At the r2SCAN+rVV10 level, the band of the Hf-Cl stretch of Cl bonded to Hf (one mode per cell) at the reacting site before the step HfCl3* → HfCl2* + Cl* (earlier: HfCl4 dissociates at its bond to Cl) on bare monoclinic ZrO2 (-111) slab (1.3 nm² supercell) (remark: such values missed their lab check in r2SCAN+rVV10) shows a harm. freq. of 394 cm-1.
At the rev-vdW-DF2 level, the band of the bend of OH bonded to two Zn (the higher in wavenumber of 2 such; one mode per cell) at the reacting site after the step O-MoO2Cl* + H2O → O-MoO2(OH)* + HCl (earlier: MoO2Cl2 binds at O-H and loses Cl as HCl) on amorphous InGaZnO4 with 6.9 OH/nm² (1.2 nm² supercell) (remark: such values missed their lab check in r2SCAN+rVV10; one small patch, and a learned potential made the glass; the product may have lower forms) shows a harm. freq. of 983 cm-1.
At the DFT-r2SCAN level, the nitrogen-vacancy pair (N_Se–V_Se) in 2H-WSe2 (P63/mmc) (2H polytype, at the measured lattice, charge +1, C3v symmetry, local vibrational mode: the 2nd highest of 2) shows a harm. freq. of 443 cm-1 and a harmonic LVM frequency (defect nitrogen as ¹⁵N instead of ¹⁴N) of 431 cm-1.
At the rev-vdW-DF2 level, the band of the bend of OH bonded to Si (mixed with the antisymmetric N-C stretch of CH3 bonded to N; rock of CH3 bonded to N; the higher in wavenumber of 2 such; 2 modes per cell) at the reacting site before the step O-H* + O-Hf(C5H5)(NMe2)2* → (O)2Hf(C5H5)(NMe2)* + HNMe2 (earlier: HfCp(NMe2)3 binds at O-H and loses NMe2 as HNMe2) on amorphous SiO2 with 4.1 OH/nm² (1.5 nm² supercell) (remark: such values missed their lab check in r2SCAN+rVV10; one small patch, and a learned potential made the glass) shows an intensity-weighted mean harmonic frequency of 1119 cm-1.
At the DFT-PBEsol level, the band of the rock of CH3 bonded to C (mixed with the wag of CH2 bonded to C and Zn; the 2nd highest in wavenumber of 5 such; one mode per cell) at the reacting site after the step ZnEt2 → ZnEt* + Et* on clean Mo(110) surface (1.1 nm² supercell) (remark: such values missed their lab check in r2SCAN+rVV10; the product may have lower forms) shows a harm. freq. of 1096 cm-1.
According to r2SCAN+rVV10, the band of the symmetric Si-N stretch of NH bonded to two Si (mixed with the symmetric Si-C stretch of CH3 bonded to Si; rock of CH3 bonded to Si; one mode per cell) at the reacting site after the step N-H* + SiMe2(NMe2)2 → N-SiMe2(NMe2)* + HNMe2 on β-Si3N4(0001) functionalized with NH2 at 6.0/nm² and NH at 6.0/nm² (1.5 nm² supercell) (remark: such values missed their lab check in r2SCAN+rVV10; the product may have lower forms; less sure, as it couples to atoms that were held) has a harm. freq. of 703 cm-1.
At the rev-vdW-DF2 level, the band of the Mo-F stretch of F bonded to Mo and Ru (the higher in wavenumber of 2 such; one mode per cell) at the reacting site after the step MoF6 → MoF5* + F* on clean Ru(0001) surface (1.0 nm² supercell) (remark: such values missed their lab check in r2SCAN+rVV10; the product may have lower forms) shows a harm. freq. of 488 cm-1.
At the HSE06 at r2SCAN's lattice level, O on P's site next to Si on In's site in zinc-blende InP (F-43m) (charge +2, Cs symmetry, local vibrational mode: the 2nd highest of 7 found about its light atoms, an asymmetric P-Si-P stretch) (remark: the defect has a further local mode, which wasn't calculated) shows a harmonic wavenumber for a supercell of 64 lattice sites with single-k-point sampling of 434 cm-1.
At the r2SCAN+rVV10 level, the band of the bend of CH bonded to two C and Ru (mixed with the twist of CH2 bonded to two C; C-C stretch of CH bonded to two C and Ru; the 3rd highest in wavenumber of 6 such; 5 modes per cell) at the reacting site after the step Ru(EtCp)2 → C14H17Ru* + H* (Ru(EtCp)2 dissociates at a C-H bond of an ethyl's CH3) on iridium(111) carrying a quarter monolayer of oxygen in fcc hollows, (2×2) (1.0 nm² supercell) (remark: such values missed their lab check in r2SCAN+rVV10; the product may have lower forms) shows an intensity-weighted mean harmonic frequency of 1246 cm-1 and a harmonic frequency with H replaced by D of 984 cm-1.
According to r2SCAN+rVV10, a gain peak (mostly the O-H stretch of hydrogen-bonded OH bonded to two Hf; the 2nd highest in wavenumber of 3 such) in the infrared difference spectrum (after less before, reacting groups only, field normal to the surface, 20 cm-1 line width) of the step O-H* + TiCl4 → O-TiCl3* + HCl on OH-covered monoclinic HfO2(-111) (2.3 terminal OH nm⁻², 2.3 bridging OH nm⁻²) (1.3 nm² supercell) (remark: such values missed their lab check in r2SCAN+rVV10; the product may have lower forms) has a harm. freq. of 3253 cm-1.
At the DFT-PBEsol level, the band of the scissor of GeH2 bonded to two Ge (mixed with the scissor of GeH2 bonded to Ge; one mode per cell) at the reacting site after the step Ge2H6(g) → Ge2H5* + H* (at the two atoms of one dimer (bare Si and bare Ge)) on bare Si(001)-2×1 (2.4 nm² supercell) (remark: the product may have lower forms) shows a harm. freq. of 812 cm-1.
According to r2SCAN+rVV10, the band of the symmetric Cu-O stretch of O bonded to two Cu and Mo (one mode per cell) at the reacting site after the step MoO2Cl2 → MoO2Cl* + Cl* on clean Cu(110) surface (1.1 nm² supercell) (remark: such values missed their lab check in r2SCAN+rVV10; the product may have lower forms) has a harm. freq. of 320 cm-1.